Computed values

LAK on r2SCAN geometries predicts that a Ga atom (bonded to 4 O; 3.02 Å from the defect) at interstitial H (charge -1; as H on metal; nearest metals Zn at 1.6 Å, Zn at 1.7 Å, Zn at 2.9 Å, Ga at 3.0 Å and Zn at 3.2 Å) in a-Ga-Zn-O (cation ratio Ga:Zn = 1:2) (remark: such values missed their lab check; a learned potential made the glass; usually not the lowest form at this charge) has a quadrupole interaction constant C_Q of the ⁷¹Ga nucleus of -23.1 MHz.

r²SCAN gives a Ga atom (bonded to 4 O; 3.75 Å from the defect) at interstitial H (charge -1; as H on metal; nearest metals Zn at 1.6 Å, Ga at 1.9 Å, Zn at 2.7 Å, Zn at 3.0 Å and Zn at 3.6 Å) in am-InGaZnO4 (remark: such values missed their lab check; a learned potential made the glass; usually not the lowest form at this charge; the sign means little, as η is near 1) a quadrupole interaction constant C_Q of the ⁷¹Ga nucleus of -17.2 MHz and a quadrupolar asymmetry parameter η_Q of 0.93.

HSE06 on r2SCAN geometries gives a Ga atom (bonded to 4 O; 3.99 Å from the defect) at an O vacancy (charge +2; the missing O was bonded to 2 In, 1 Ga and 1 Zn; nearest metals Ga at 1.7 Å, Zn at 2.1 Å, In at 2.4 Å, In at 2.5 Å and In at 3.5 Å) in amorphous phase of In-Ga-Zn-O with 2:3:1 cation stoichiometry (remark: such values missed their lab check; a learned potential made the glass; includes a lasting rearrangement of the glass) a quadrupole interaction constant C_Q of the ⁷¹Ga nucleus of 18.4 MHz.

LAK on r2SCAN geometries predicts that a Ga atom (bonded to 4 O; to 5 O without the defect; 3.39 Å from the defect) at interstitial H (charge -1; as H on metal; nearest metals Zn at 1.6 Å, In at 2.1 Å, Ga at 2.7 Å, Zn at 2.8 Å and In at 3.2 Å) in amorphous phase of In-Ga-Zn-O with 2:1:1 cation stoichiometry (remark: such values missed their lab check; a learned potential made the glass; usually not the lowest form at this charge) has a quadrupole interaction constant C_Q of the ⁷¹Ga nucleus of 23.0 MHz.

r²SCAN predicts that a Ga atom (bonded to 4 O at 1.82 to 1.86 Å) (the higher in coupling of 2 such) in a-Ga-Zn-O (cation ratio Ga:Zn = 2:1) (defect-free, quenched sample 1) (remark: such values missed their lab check; a learned potential made the glass) has a quadrupole interaction constant C_Q of the ⁷¹Ga nucleus of 13.1 MHz and a quadrupolar asymmetry parameter η_Q of 0.59.

r²SCAN gives a Ga atom (neighbours O at 1.82, 1.85, 1.85 and 1.86 Å; nearest metal Ga at 2.90 Å; 2.41 Å from the defect) at interstitial H (charge +1; as a hydroxyl; nearest metals Ga at 2.4 Å, Zn at 2.5 Å, Ga at 3.1 Å, In at 3.2 Å and Zn at 3.7 Å) in amorphous phase of In-Ga-Zn-O with 3:2:1 cation stoichiometry (remark: such values missed their lab check; a learned potential made the glass) a quadrupole interaction constant C_Q of the ⁷¹Ga nucleus of 18.2 MHz and a quadrupolar asymmetry parameter η_Q of 0.40.

r²SCAN predicts that a Ga atom (bonded to 4 O; 3.69 Å from the defect) at interstitial H (charge -1; as H on metal; nearest metals Ga at 1.6 Å, Ga at 2.1 Å, Ga at 2.8 Å, Ga at 2.8 Å and Ga at 3.5 Å) in am-Ga2O3 (remark: such values missed their lab check; a learned potential made the glass; usually not the lowest form at this charge) has a quadrupole interaction constant C_Q of the ⁷¹Ga nucleus of 15.1 MHz and a quadrupolar asymmetry parameter η_Q of 0.60.

r²SCAN predicts that a Ga atom (bonded to 4 O; 3.72 Å from the defect) at an O vacancy (charge 0; the missing O was bonded to 1 In and 2 Ga; nearest metals Ga at 1.4 Å, Ga at 2.0 Å, In at 2.1 Å, Ga at 3.4 Å and Ga at 3.4 Å) in a-In-Ga-O (cation ratio In:Ga = 1:2) (remark: such values missed their lab check; a learned potential made the glass; the sign means little, as η is near 1) has a quadrupole interaction constant C_Q of the ⁷¹Ga nucleus of 14.7 MHz and a quadrupolar asymmetry parameter η_Q of 0.93.

LAK on r2SCAN geometries gives a Ga atom (bonded to 4 O at 1.84 to 1.95 Å) in amorphous phase of In-Ga-Zn-O with 1:3:2 cation stoichiometry (defect-free, quenched sample 3) (remark: such values missed their lab check; a learned potential made the glass) a quadrupole interaction constant C_Q of the ⁷¹Ga nucleus of 18.8 MHz.

r²SCAN gives a Ga atom (bonded to 5 O; 3.96 Å from the defect) at an O vacancy holding one H (charge -1; as H on metal; the missing O was bonded to 3 In; nearest metals In at 1.7 Å, In at 2.1 Å, In at 2.3 Å, Ga at 3.0 Å and Zn at 3.1 Å) in amorphous phase of In-Ga-Zn-O with 4:2:3 cation stoichiometry (remark: such values missed their lab check; a learned potential made the glass; it may ionize in a larger cell; metals trap two of the electrons, and in HSE06 such forms are almost never as stable as charge +1) a quadrupole interaction constant C_Q of the ⁷¹Ga nucleus of 10.9 MHz and a quadrupolar asymmetry parameter η_Q of 0.63.

r²SCAN predicts that a Ga atom (neighbours O at 1.80, 1.80, 1.82 and 1.92 Å; nearest metal Zn at 2.91 Å; 2.46 Å from the defect) at interstitial H (charge +1; as a hydroxyl; nearest metals Ga at 2.5 Å, Zn at 2.5 Å, Zn at 2.5 Å, Zn at 2.6 Å and Zn at 2.9 Å) in amorphous In-Ga-Zn oxide (In:Ga:Zn = 1:1:4) (remark: such values missed their lab check; a learned potential made the glass) has a quadrupole interaction constant C_Q of the ⁷¹Ga nucleus of 12.9 MHz and a quadrupolar asymmetry parameter η_Q of 0.69.

r2SCAN with semicore states gives a Ga atom (bonded to 4 O at 1.82 to 1.85 Å) in amorphous phase of In-Ga-Zn-O with 1:2:1 cation stoichiometry (defect-free, quenched sample 2) (remark: such values missed their lab check; a learned potential made the glass) a quadrupole interaction constant C_Q of the ⁷¹Ga nucleus of -6.3 MHz.

HSE06 on r2SCAN geometries gives a Ga atom (bonded to 4 O; 2.47 Å from the defect) at interstitial H (charge +1; as a hydroxyl; nearest metals Zn at 2.2 Å, Zn at 2.4 Å, Zn at 2.5 Å, Ga at 2.5 Å and In at 2.7 Å) in amorphous In-Ga-Zn oxide (In:Ga:Zn = 1:1:2) (remark: such values missed their lab check; a learned potential made the glass; the sign means little, as η is near 1) a quadrupole interaction constant C_Q of the ⁷¹Ga nucleus of -4.7 MHz.

r²SCAN predicts that a Ga atom (bonded to 4 O; 3.03 Å from the defect) at interstitial H (charge +1; as a hydroxyl; nearest metals In at 2.6 Å, In at 2.7 Å, In at 2.7 Å, In at 3.0 Å and Ga at 3.0 Å) in a-In-Ga-O (cation ratio In:Ga = 1:1) (remark: such values missed their lab check; a learned potential made the glass; includes a lasting rearrangement of the glass) has a quadrupole interaction constant C_Q of the ⁷¹Ga nucleus of 25.5 MHz and a quadrupolar asymmetry parameter η_Q of 0.13.

HSE06 on r2SCAN geometries gives a Ga atom (bonded to 4 O; 3.22 Å from the defect) at interstitial H (charge -1; as a hydroxyl; nearest metals Ga at 2.4 Å, Ga at 2.6 Å, Zn at 2.6 Å, In at 2.7 Å and In at 2.8 Å) in amorphous phase of In-Ga-Zn-O with 5:1:3 cation stoichiometry (remark: such values missed their lab check; a learned potential made the glass; it may ionize in a larger cell; metals trap two of the electrons, and in HSE06 such forms are almost never as stable as charge +1; includes a lasting rearrangement of the glass; the sign means little, as η is near 1) a quadrupole interaction constant C_Q of the ⁷¹Ga nucleus of -14.4 MHz.